Calculated properties

1. the gas-phase oxidative addition Ir(acac)(cod) + SiH2Cl2 → Ir(SiH2Cl)(acac)(cod)Cl, acac: acetylacetonate, cod: 1,5-cyclooctadiene: ωB97X-D3(BJ) net charge on the Ir atom in reactant 1 by Hirshfeld partitioning 0.20 e, internuclear distance of the reacting Si–Cl bond in the second reactant 2.04 Å, second-reactant Mayer bond order for the Si–Cl bond that undergoes reaction 1.18, Hirshfeld atomic charge q(Si) in the second reactant 0.35 e